Calculated properties

We ran r2SCAN meta-GGA on an O atom (neighbours Ga at 1.85 Å (which has 5 O), Ga at 2.02 Å (5 O), In at 2.19 Å (6 O), In at 2.31 Å (6 O)) in amorphous In-Ga oxide (In:Ga = 1:1) (defect-free, quenched sample 8) (remark: not checked against measurements; a learned potential made the glass) and found that its initial-state O 1s binding-energy shift (relative to its element's mean in the defect-free film) is -0.01 eV.
We ran PBEsol on HSE06 geometries on Mo_Al in alpha-Al2O3 (R-3c, rhombohedral) (charge 0, spin 3/2, about C3 symmetry, nucleus: Mo with 6 O at 2.03 to 2.08 Å, part of the defect and with the most spin) and found that its net spin on the atom (in its Voronoi cell) is 2.273 electrons.
When a surface Hf atom (bonded to 6 O, and to O of the adsorbate; 3.0 Å below the adsorbate-free surface's top heavy atom) beside the adsorbed product of the step O-Hf(C5H5)(NMe2)2* + H2O → O-Hf(C5H5)(NMe2)(OH)* + HNMe2 (earlier: HfCp(NMe2)3 binds at O-H and loses NMe2 as HNMe2) on a-HfO2 functionalized with OH at 6.7 groups/nm² (adsorbate coverage of 0.84 per nm²) is calculated with r²SCAN on r²SCAN+rVV10 geometries (remark: one small patch, and a learned potential made the glass; the product may have lower forms), the Bader charge of Hf (ground state) is 2.69 e and the Bader charge of Hf (with the core hole, counting its charge) is 2.83 e.
When the V_B–F complex in TaB2 (P6/mmm, hexagonal) (F adjacent to 1 B) is calculated with r²SCAN+rVV10 on rescaled r²SCAN geometries (remark: not checked against measurements; the real crystal is probably full of vacancies, unlike this ideal one), the binding energy of interstitial F to the vacancy (positive if they attract, without zero-point energy) is 1.83 eV and the binding energy of interstitial F to the vacancy (positive if they attract, with zero-point energy from r2SCAN) is 1.83 eV.
We ran PBEsol ΔSCF on r²SCAN+rVV10 geometries on an N atom (bonded to 3 H, and to Ti of the surface) of intact adsorbed NH3 on hydroxylated anatase TiO2(001), with 4.7 terminal OH per nm² (coverage 0.78 per nm²) (remark: not checked against measurements; the real surface's full reconstruction is left out; at best metastable, as a reacted form is lower) and found that its core-level N 1s binding-energy shift (relative to N bonded to 3 H in gaseous NH3) is 0.24 eV.
We ran r²SCAN ΔSCF on r²SCAN+rVV10 geometries on an N atom (bonded to 2 C and Zr) of intact adsorbed Zr(NEtMe)4 on bare β-Si3N4 (0001) surface (adsorbate coverage of 0.67 per nm²) (remark: its lab check passed, but had no case like this; the surface is metastable, as it has a lower form; partly dissociated, with a bond stretched by over 18%) and found that its core-level N 1s binding energy (from the vacuum level of the adsorbate-free surface, calibrated to one measured line) is 403.31 eV, its core-level N 1s binding-energy shift (relative to the substrate's own line) is 0.67 eV, its initial-state part of the N 1s shift (relative to the substrate's own line) is 0.73 eV and its final-state (screening) part of the N 1s shift (relative to the substrate's own line) is -0.06 eV.
We ran r2SCAN meta-GGA on Sb migration along the fcc Rh Σ11 (113)[1-10] symmetric tilt GB (remark: this method missed its lab check) and found that its activation energy including any defect formation (along [1-10]) is 2.21 eV, its activation energy including any defect formation (along [33-2]) is 3.05 eV, its activation energy in the easiest direction minus the bulk's is -1.15 eV and its activation energy in the easiest direction minus the bulk's, plus the segregation energy is -1.46 eV.
When Pt_Zn in ZnInGaO4 (R3m, rhombohedral) (ordered cell, q = +2, 2 unpaired spins, no phonon-electron scattering, isotropic average) is calculated with HSE06 (partly with r²SCAN force constants) + T-matrix and Boltzmann transport (remark: the same calculation in r2SCAN missed its lab check on dopants that give free carriers; the defect's scattering is probably a little low; leaves out scattering by the defect's spin or reorientation; the real, disordered material conducts heat much less well), the threshold defect concentration (lowering the lattice thermal conductivity at 300 K by 50%) is 2.3e+20 cm⁻³.
When the etch reaction ScF3(s) + 2 Hdmae(g) → ScF(dmae)2(g) + 2 HF(g) (dmae = 2-dimethylaminoethoxide) of solid ScF3 (Pm-3m) is calculated with RPBE//r²SCAN+rVV10 (remark: only r2SCAN+rVV10 has a lab check's verdict), the overall reaction energy per atom removed is 2.64 eV.
We ran HISS on P on Si's site next to a vacancy of Si in α-quartz SiO2 (P3221) (net spin 1 μB at charge -2 and 0 μB at charge -3, in a metastable form at charge -3) (remark: one charge is never the lowest (negative U); an unsure charge correction; one vibration describes it poorly; such barriers missed their lab check, and real ones can be far lower) and found that its classical capture barrier from the configuration-coordinate curves (electron capture at charge -2) is 0.13 eV and its Marcus capture barrier (electron capture at charge -2) is 0.21 eV.
We ran r2SCAN meta-GGA on the Zr_Si defect near the orthorhombic Hf0.5Zr0.5O2(100)/amorphous SiO2 interface (5.9 Å into the amorphous SiO2 from interface 1, at a site bonded to 4 O, Fermi level at the VBM of orthorhombic Hf0.5Zr0.5O2, against hcp Zr and Si) (remark: one site in one model; not checked against measurements) and found that its formation energy (charge 0) is -1.50 eV.
When reacted AlCl3 (split into AlCl2 (on Ga and N) and Cl (on Ga)) on bare GaN(10-10) surface (adsorbate coverage of 1.01 per nm²) is calculated with r²SCAN on r²SCAN+rVV10 geometries (remark: other products may be lower), the shift of the vacuum level by the adsorbate (relative to the adsorbate-free surface) is 0.64 eV.
We ran LAK ΔSCF on r²SCAN geometries on an O atom (bonded to 1 Si at 1.61 Å and 1 Hf at 2.00 Å with an angle of 141°; bonded to the added Si; 4.1 Å into the monoclinic HfO2(010) from the electrode's outer plane) at Si on Hf's site (3.1 Å into the monoclinic HfO2(010) from the electrode's outer plane) in a stack of m-phase HfO2(010) film between TiN(001) contacts (remark: atoms' shifts narrowly missed their lab check; one small model of the interface; the stack has a lower, rebuilt form; includes a wider rearrangement of the stack; the oxide's binding energies are probably too high) and found that its core-level O 1s binding energy (from the Fermi level, calibrated to one measured line) is 532.25 eV.
We ran HSE06 hybrid DFT on V_O-As_Ge in tetragonal GeO2 (0 charge state, S = 1/2, symmetry close to Cs) (remark: this charge is never the stable one) and found that its net spin on all the As atoms is 0.08 electrons, its net spin on all the Ge atoms is 0.46 electrons and its net spin on all the O atoms is 0.46 electrons.
We ran rev-vdW-DF2//r²SCAN+rVV10 on HNMe2 adsorbed on Ge(100)-(2×1), with one SH and one H on each dimer, and every SH on the same side of the row (coverage 0.78 per nm², reacted: C2H8N (with H from the surface, unbound)) (remark: not checked against measurements; other products may be lower) and found that its reactive adsorption energy from the gas (negative if exothermic) is -0.77 eV.
We ran r2SCAN meta-GGA on C_Ga in ordered Ga0.875Al0.125As (F-43m, cubic) (ordered alloy, Wyckoff position 4a, coordinated by 4 As at an average distance of 2.46 Å) and found that its distance from the C atom to its nearest neighbour, As (charge +1) is 2.11 Å, its displacement of the C atom from the lattice site (charge +1) is 0.02 Å, its distance from the C atom to its nearest neighbour, As (charge 0) is 2.13 Å, its displacement of the C atom from the lattice site (charge 0) is 0.02 Å, its distance from the C atom to its nearest neighbour, As (charge -1) is 1.99 Å and its displacement of the C atom from the lattice site (charge -1) is 1.08 Å.
We ran HSE06 hybrid DFT on C_Hf in CdI2-type HfS2 (remark: a further charge may be stable) and found that its highest stable charge is 2 e and its lowest stable charge is -2 e.
We ran ωB97M-V//r²SCAN+rVV10 on CH4 on fluorinated wurtzite ZnO(0001) (5.6 bridging F/nm²) (associative (non-dissociative) adsorption at 0.92 nm⁻²) (remark: not checked against measurements; the slab has an unscreened polarization field) and found that its adsorption energy (negative if bound) is -0.33 eV.
When O_C-Be_C in cubic diamond (C) (charge +1, spin 1/2, about Cs symmetry, nucleus: C with 4 C at 1.53 to 1.56 Å, 2.42 Å from the atom with the most spin, mean of 2 alike) is calculated with r²SCAN on HSE06 geometries, the net spin on the atom (in its Voronoi cell) is 0.033 electrons.
When gaseous BCl2(NHMe) (name: dichloro(methylamino)borane) is calculated with binary-encounter-Bethe (BEB) theory on G0W0 levels//ωB97X-D3(BJ) (remark: this method missed its lab check), the peak total electron-impact ionization cross section is 13.8 Å².
We ran r²SCAN+rVV10 on an intact Si-N bond near the interface of nitrided SiO2 on Si(110) (0.2 Å into the amorphous SiO2 from interface 1, total charge 0, reaction: Si-N + H2 → Si-H + H-N) (remark: one path at one site in one model; may include a change elsewhere in the stack; not checked against measurements) and found that its forward barrier is 1.03 eV, its reverse barrier is 1.81 eV and its reaction energy (final less initial state) is -0.78 eV.
When an extra Ga atom in amorphous Ta2N (relaxed from the largest voids, mean over sites) is calculated with RPBE on r²SCAN geometries (remark: not checked against measurements; a learned potential made the glass), the solution energy (against bulk Ga) is -0.05 eV.
We ran finite-field PBEsol on those unreacted O-H bonds that were held in place (3 per cell) around the step O-H* + SiMe3(NMe2) → O-SiMe3* + HNMe2 on AlN(10-10), with one OH on each top Al and one H on each top N (0.9 nm² cell) (remark: not checked against measurements; each bond is taken as a local mode) and found that its summed infrared intensity of their stretches (before the step, field normal to the surface) is 31 km/mol.
We ran RPBE//rev-vdW-DF2 on SiH3Cl adsorbed on Si-terminated TaSi2(10-12) precovered with 7.9 CH3O per nm² (1.53 nm² cell) (remark: the same calculation in rev-vdW-DF2 missed its lab check on clean surfaces; the surface itself rearranges; an adsorbed state may be short-lived; it may split as it lands; the layer has a lower arrangement that the search missed; the search may have missed a lower arrangement of the layer; may include a further rebuilding of the surface) and found that its adsorption energy (negative if bound) is 0.94 eV and its change in adsorption energy from the clean surface (positive if weaker) is 1.13 eV.